PET-OMat-S (machine-learned potential) gives orthorhombic Cs₂Mg₃SiAs₄ (#21) a ΘD (elastic) of 218.4 K. HSE06 hybrid DFT predicts that hexagonal ScAl₂N₃ (#187) (uniaxial [11̄00] strain of -0.75%) has a calculated min. direct gap of 3.737 eV, a ΔE vs. the undeformed cell of 0.364 meV per atom and a longitudinal stress in uniaxial tension (+) or compression (−) of -1.289 GPa. DFT (PBEsol) gives tetragonal ordered Hf₀.₅Zr₀.₅Cu (#99) a near-Fermi-level density of states (DOS, window half-width ≈ 0.2 eV) of 0.563 states/eV per atom, an average Fermi velocity of 4.769 10⁵ m/s, a G_VRH of 57.00 GPa, an E_VRH of 149.7 GPa, a c11 of 187.2 GPa and a c12 of 92.83 GPa. SCAN gives tetragonal ScTiSi (#129) (remark: doubtful: it includes the strain energy of another functional's geometry) a formation energy from the elements of -0.73 eV atom⁻¹. r2SCAN meta-GGA gives MgIr2Ga (P4/mmm) (+0.75% biaxial strain in the (100) plane) a frequency of the lowest Γ-point optical mode (negative values denote imaginary frequencies) of 89.45 cm⁻¹. MACE-MPA-0 (machine-learned potential) gives trigonal Ba₃HfZrTiO₉ (#156) a G_VRH of 91.37 GPa, an E_VRH of 229.3 GPa, an ω_max(Γ) of the simulation cell of 753.2 cm⁻¹, a νH of 0.255, a vL (polycrystal) of 6.441 km/s and a S-wave velocity of the polycrystalline material of 3.694 km/s. r2SCANh predicts that orthorhombic AgBiSCl₂ (#63) has a calculated min. direct gap of 1.918 eV. DFT (PBEsol) gives C40 NbGe₂ a volume of 15.9 A^3/atom. r2SCAN meta-GGA predicts that Zn2PN3 (Cmc21) (-1% uniaxial strain along [100]) (remark: without LO-TO splitting) has a top zone-centre optical mode of 999 cm⁻¹. HSE06 hybrid DFT predicts that monoclinic BaHfAs₂O₈ (#12) (remark: doubtful) has a hole effective mass (harmonic mean over directions) of 3.738 mₑ. r2SCAN+D3(BJ) gives trigonal InGa₅P₃Sb₃ (#156) (-2% (112̄0) biaxial strain) a calculated bandgap of 0.00 eV. HISS predicts that tetragonal PbZnTe₂ (#115) has an electron band mass of 0.74 mₑ. r2SCAN0 gives MgAg2GeS4 (P-42m) a volume of 22.2 A^3/atom. r2SCAN0 gives orthorhombic HfPbO₄ (#47) a calculated bandgap of 2.73 eV. N12 predicts that K2ThCu2S4 (C2/m) (at 6 GPa) has a volume of 20.1 A^3/atom. rev-vdW-DF2 predicts that cubic Au₃In (#221) has a near-Fermi-level density of states (DOS, window half-width ≈ 0.2 eV) of 0.316 states/eV per atom and an average Fermi velocity of 11.87 10⁵ m/s. DFT (PBEsol) predicts that trigonal MgAl₂ZrO₆ (#164) (remark: doubtful) has a hole effective mass (harmonic mean over directions) of 1.960 mₑ. WC+SOC gives tetragonal MgScZnPt (#99) (remark: doubtful) an average Fermi velocity of 5.082 10⁵ m/s. MS-B86bl gives tetragonal CaGa₄ (#139) a near-Fermi-level density of states (DOS, window half-width ≈ 0.2 eV) of 0.211 states/eV per atom. DFT (PBEsol) gives trigonal InAl₂P₂As (#156) (+1.5% (101̄0) biaxial strain) (remark: without LO-TO splitting) a top zone-centre optical mode of 405 cm⁻¹. DFT (PBEsol) gives CsCd4P3 (P4/mmm) a hole effective mass (harmonic mean over directions) of 0.199 mₑ, a G_VRH of 17.93 GPa, an E_VRH of 45.65 GPa, a c11 of 84.89 GPa and a c12 of 18.78 GPa. r2SCAN meta-GGA predicts that tetragonal YPtGe₃ (#107) has a density ρ of 8.576 g cm⁻³, a mean nearest-neighbor separation of 2.592 Å, a cell length a of 4.453 Å, a unit-cell edge length c of 9.803 Å and a ⟨d⟩ from the Y site to its 17 NNs of 3.350 Å. HSE12s gives tetragonal scheelite LuNbO₄ (+0.5% (001) biaxial strain) a calculated bandgap of 5.60 eV. r2SCAN meta-GGA gives orthorhombic ordered Cs₀.₅Rb₀.₅Se (#26) an electron band mass of 1.18 mₑ.